First-principles data

According to ωB97X-D3(BJ), gaseous Ru(C2H5)(tmm)I(CO)2 (tmm: trimethylenemethane) (remark: a species has a lower, rearranged form) has a dipole moment of 5.19 D.
At the PBE0-D3(BJ) level, gaseous TaH3 (remark: spin-orbit coupling is treated only roughly) shows a dipole moment of 0.13 D, an E_HOMO of -5.62 eV, a calculated energy difference between the LUMO and the HOMO of 2.86 eV, a ZPVE of 41.8 kJ/mol, a standard entropy S° at 298 K of 252 J/(mol K) and a strongest IR band position (harmonic) of 1813 1/cm.
At the ωB97M-V without VV10//ωB97X-D3(BJ) level, gaseous GeCl4(NHMe2) (name: tetrachloro(dimethylamine)germanium) shows a dipole moment of 6.35 D.
At the ωB97X-D3(BJ) level, gaseous Hf(CH3)Cp2(OH) shows a dipole moment of 2.01 D.
According to ωB97X-D3(BJ), gaseous Ta(CH3)2Cl3 has a dipole moment of 1.41 D.
According to PBE0-D3(BJ), gaseous WO2I2 has a dipole moment of 2.52 D, an E_HOMO of -8.41 eV, a calculated energy difference between the LUMO and the HOMO of 4.86 eV, a ZPVE of 20.7 kJ/mol, a standard entropy S° at 298 K of 380 J/(mol K) and a strongest IR band position (harmonic) of 1019 1/cm.
At the ωB97M-V without VV10//ωB97X-D3(BJ) level, gaseous SnH3Me (name: trihydrido(methyl)tin) shows a dipole moment of 0.74 D.
According to ωB97M-V without VV10//ωB97X-D3(BJ), gaseous HfCl(OH) (name: chloro(hydroxo)hafnium) (remark: the spin-orbit correction may lower a closed shell slightly too much) has a dipole moment of 2.71 D.
At the ωB97M-V without VV10//ωB97X-D3(BJ) level, gaseous AlMe2(NCO) (name: (isocyanato)dimethylaluminium) shows a dipole moment of 3.06 D.
According to scalar-relativistic r²SCAN, an isolated Rh⁰–In⁰ atom pair (lowest electronic state found, positive if the In end is positive) has an electric dipole moment μ(r = 0.8 Å) of 0.68 D, an electric dipole moment μ(r = 0.9 Å) of 0.05 D, an electric dipole moment μ(r = 1 Å) of -1.43 D, an electric dipole moment μ(r = 1.1 Å) of -0.89 D, an electric dipole moment μ(r = 1.2 Å) of -0.50 D and an electric dipole moment μ(r = 1.3 Å) of 0.14 D.
At the PBE0-D3(BJ) level, gaseous Zr(OMe)3(SMe) shows a dipole moment of 2.87 D, an E_HOMO of -6.36 eV, a calculated energy difference between the LUMO and the HOMO of 5.88 eV, a ZPVE of 427.1 kJ/mol, a standard entropy S° at 298 K of 552 J/(mol K) and a strongest IR band position (harmonic) of 1209 1/cm.
According to PBE0-D3(BJ), gaseous ZnI2 has a dipole moment of 0.00 D, an E_HOMO of -7.86 eV, a calculated energy difference between the LUMO and the HOMO of 5.98 eV, a ZPVE of 3.8 kJ/mol, a standard entropy S° at 298 K of 309 J/(mol K) and a strongest IR band position (harmonic) of 344 1/cm.
According to ωB97M-V without VV10//ωB97X-D3(BJ), gaseous HfCl2(NH2) (name: amidodichlorohafnium) has a dipole moment of 2.45 D.
According to PBE0-D3(BJ), gaseous Sc(mmp)3 (mmp: 1-methoxy-2-methyl-2-propoxo) has a dipole moment of 2.42 D, an E_HOMO of -6.35 eV, a calculated energy difference between the LUMO and the HOMO of 6.05 eV, a ZPVE of 1254.5 kJ/mol, a standard entropy S° at 298 K of 750 J/(mol K) and a strongest IR band position (harmonic) of 1012 1/cm.
At the scalar-relativistic r²SCAN level, an isolated pair of neutral Ar and Sc atoms (lowest electronic state found, positive if the Sc end is positive) shows an electric dipole moment μ(r = 3 Å) of -1.76 D, an electric dipole moment μ(r = 3.25 Å) of -1.29 D and an electric dipole moment μ(r = 3.5 Å) of -0.91 D.
At the ωB97M-V without VV10//ωB97X-D3(BJ) level, gaseous SF3 (name: sulfur trifluoride) shows a dipole moment of 0.72 D.
At the PBE0-D3(BJ) level, gaseous GeH3(NHtBu) shows a dipole moment of 0.87 D, an E_HOMO of -6.57 eV, a calculated energy difference between the LUMO and the HOMO of 6.30 eV, a ZPVE of 424.4 kJ/mol, a standard entropy S° at 298 K of 389 J/(mol K) and a strongest IR band position (harmonic) of 2155 1/cm.
According to PBE0-D3(BJ), gaseous MoCl5(OH) has a dipole moment of 1.55 D, an E_HOMO of -8.88 eV, a calculated energy difference between the LUMO and the HOMO of 3.25 eV, a ZPVE of 53.6 kJ/mol, a standard entropy S° at 298 K of 434 J/(mol K) and a strongest IR band position (harmonic) of 656 1/cm.
According to ωB97M-V without VV10//ωB97X-D3(BJ), gaseous ZrCl(OH) (name: chloro(hydroxo)zirconium) (remark: a ground state's spin is unsure) has a dipole moment of 2.88 D.
According to PBE0-D3(BJ), gaseous BiMe2(CF3) has a dipole moment of 3.06 D, an E_HOMO of -7.31 eV, a calculated energy difference between the LUMO and the HOMO of 6.54 eV, a ZPVE of 224.0 kJ/mol, a standard entropy S° at 298 K of 426 J/(mol K) and a strongest IR band position (harmonic) of 1114 1/cm.
According to ωB97X-D3(BJ), gaseous Mo(CH2CHCH2)(HCOO)(CO)2 has a dipole moment of 3.31 D.
At the ωB97M-V without VV10//ωB97X-D3(BJ) level, gaseous Rh(chd) (name: (1,3-cyclohexadiene)rhodium) shows a dipole moment of 0.84 D.
At the scalar-relativistic r²SCAN level, an isolated Ti⁰–Cu⁰ atom pair (lowest electronic state found, positive if the Cu end is positive) shows an electric dipole moment μ(r = 0.5 Å) of -3.13 D, an electric dipole moment μ(r = 0.6 Å) of -3.12 D, an electric dipole moment μ(r = 0.7 Å) of -3.96 D, an electric dipole moment μ(r = 0.8 Å) of -4.56 D, an electric dipole moment μ(r = 0.9 Å) of -5.00 D and an electric dipole moment μ(r = 1 Å) of -5.22 D.
At the PBE0-D3(BJ) level, gaseous NbO(NMe2)3 shows a dipole moment of 3.31 D, an E_HOMO of -5.78 eV, a calculated energy difference between the LUMO and the HOMO of 5.42 eV, a ZPVE of 651.9 kJ/mol, a standard entropy S° at 298 K of 533 J/(mol K) and a strongest IR band position (harmonic) of 993 1/cm.
At the ωB97M-V without VV10//ωB97X-D3(BJ) level, gaseous Co(CO)3(NO) (name: tricarbonyl(nitrosyl)cobalt) (remark: spin-contaminated) shows a dipole moment of 1.07 D.
According to ωB97M-V without VV10//ωB97X-D3(BJ), gaseous SnF4(C2H4) (name: (ethylene)tetrafluorotin) has a dipole moment of 4.23 D.
At the scalar-relativistic r²SCAN level, an isolated pair of neutral Mn and Co atoms (lowest electronic state found, positive if the Co end is positive) shows an electric dipole moment μ(r = 1.2 Å) of -0.29 D, an electric dipole moment μ(r = 1.3 Å) of -0.33 D, an electric dipole moment μ(r = 1.4 Å) of -0.72 D, an electric dipole moment μ(r = 1.5 Å) of -0.54 D, an electric dipole moment μ(r = 1.6 Å) of -0.43 D and an electric dipole moment μ(r = 1.8 Å) of -0.67 D.
At the scalar-relativistic r²SCAN level, an isolated O⁰–Xe⁰ atom pair (lowest electronic state found, positive if the Xe end is positive) shows an electric dipole moment μ(r = 0.2 Å) of 3.65 D, an electric dipole moment μ(r = 0.25 Å) of 3.11 D, an electric dipole moment μ(r = 0.3 Å) of 4.93 D, an electric dipole moment μ(r = 0.35 Å) of 3.58 D, an electric dipole moment μ(r = 0.4 Å) of 3.07 D and an electric dipole moment μ(r = 0.45 Å) of 3.13 D.
According to ωB97X-D3(BJ), gaseous CH3N(CH3)SiH2OSiH2OSiH2OH has a dipole moment of 2.79 D.
At the scalar-relativistic r²SCAN level, an isolated He⁰–Ti⁰ atom pair (lowest electronic state found, positive if the Ti end is positive) shows an electric dipole moment μ(r = 0.25 Å) of 0.56 D, an electric dipole moment μ(r = 0.3 Å) of 0.55 D, an electric dipole moment μ(r = 0.35 Å) of 0.63 D, an electric dipole moment μ(r = 0.4 Å) of 0.39 D, an electric dipole moment μ(r = 0.45 Å) of 1.66 D and an electric dipole moment μ(r = 0.5 Å) of 1.89 D.
At the scalar-relativistic r²SCAN level, an isolated pair of neutral Ga and Ru atoms (lowest electronic state found, positive if the Ru end is positive) shows an electric dipole moment μ(r = 0.7 Å) of 0.89 D, an electric dipole moment μ(r = 0.8 Å) of 0.94 D, an electric dipole moment μ(r = 0.9 Å) of 0.70 D, an electric dipole moment μ(r = 1 Å) of 0.39 D, an electric dipole moment μ(r = 1.1 Å) of 0.35 D and an electric dipole moment μ(r = 1.2 Å) of 1.26 D.
At the ωB97M-V without VV10//ωB97X-D3(BJ) level, gaseous Zr(OMe)4(NH3) (name: amminetetramethoxozirconium) shows a dipole moment of 1.38 D.